compound; space group; case; theory; remark; substitution energy [eV]
Al4InZn3Sr2; C222; Ni dopant on a Zn site (4-fold site), 1 in 9; GGA-PBEsol; -; -0.06
fergusonite LuNbO4; C2/c; P substituting for O (3-fold site), 1 in 16; SCAN+rVV10; doubtful: it includes the strain energy of another functional's geometry; 8.12